DFT results

formula, symmetry, case, theory, fraction of the scattering of heat-carrying phonons arising from four-phonon (4ph) processes at 300 K in a Boltzmann transport calculation with a machine learning interatomic potential (MLIP) [%], cutoff MFP giving half of the total lattice thermal conductivity at 300 K by the BTE with a machine-learned force field [nm]
Li2BeBrCl3, R-3, temperature: 300, "Boltzmann equation in PET-MAD, on a structure that the potential relaxed and DFT didn't", 22, 3.4